DFT results

AM05 gives the (1 1 0) facet of Au-Ag-Al compound Au2AgAl [P4/mmm] (8.7-Å-thick slab) (remark: doubtful: it includes the strain energy of another functional's geometry) a surface energy of 1.2 J/m2.
HSE06 gives the (10-11) surface of Ag7In6 [R-3m] (9.6 Å film) (remark: doubtful: it includes the strain energy of another functional's geometry) a surface energy of 0.6 J/m2.
SevenNet-0 (machine-learned potential) gives the (11-20) facet of MAX-phase Zr2GaC (8.2-Å-thick slab) a surface energy of 1.7 J/m2.
LDA predicts that the (0 1 0) facet of MgCu2SiSe3Te [Cm] (12.2-Å-thick slab) (remark: doubtful: it includes the strain energy of another functional's geometry) has a surface energy of 0.8 J/m2.
LDA gives the (11-20) facet of ordered Mg0.25Zn0.75S0.75Se0.25 [P3m1] (5.8-Å-thick slab) (remark: doubtful: it includes the strain energy of another functional's geometry) a surface energy of 0.7 J/m2.
r2SCAN+SOC predicts that the (0 1 0) facet of Ba-Sr-Ca compound Ba4Sr3Ca2 [C2/m] (10.0-Å-thick slab) (remark: doubtful: it includes the strain energy of another functional's geometry) has a surface energy of 0.4 J/m2.
r2SCAN+rVV10 predicts that the (0 1 0) facet of Sr-Mg-Sn compound SrMgSn [Pnma] (9.7-Å-thick slab) (remark: doubtful: it includes the strain energy of another functional's geometry) has a surface energy of 0.9 J/m2.
SevenNet-l3i5 (machine-learned potential) predicts that the (110) surface of CaScAu4 [P4/mmm] (10.1 Å film) has a surface energy of 0.5 J/m2.
HSE06 predicts that the (1 0 0) facet of V-Au compound VAu3 [P4/nmm] (7.8-Å-thick slab) (remark: doubtful: it includes the strain energy of another functional's geometry) has a surface energy of 1.2 J/m2.
r2SCAN+rVV10 predicts that the (11-20) facet of Co-Cu-In compound CoCu3In6 [P3m1] (6.7-Å-thick slab) (remark: doubtful: it includes the strain energy of another functional's geometry) has a surface energy of 1.0 J/m2.
LDA predicts that the (1 1 0) facet of Y-Rh-In compound Y3Rh2In [P4/mmm] (4.8-Å-thick slab) (remark: doubtful: it includes the strain energy of another functional's geometry) has a surface energy of 1.2 J/m2.
PBEsol gives the (110) surface of Y3ScIn4 [P4/mmm] (7.7 Å film) a surface energy of 1.1 J/m2.
LDA predicts that the (001) surface of ScTi3 [Pmmn] (15.7 Å film) (remark: doubtful: it includes the strain energy of another functional's geometry) has a surface energy of 1.8 J/m2.
MACE-MPA-0 (machine-learned potential) gives the (11-20) surface of MoRuGe [P-6m2] (6.3 Å film) a surface energy of 2.1 J/m2.
MACE-MPA-0 (machine-learned potential) gives the (0 0 1) facet of MgRuO4 (magnesium ruthenium oxide) [P2/c] (10.1-Å-thick slab) a surface energy of 0.7 J/m2.
r2SCAN+SOC predicts that the (0 0 1) facet of Ta-Al compound TaAl [I41/amd] (10.7-Å-thick slab) (remark: doubtful: it includes the strain energy of another functional's geometry) has a surface energy of 2.0 J/m2.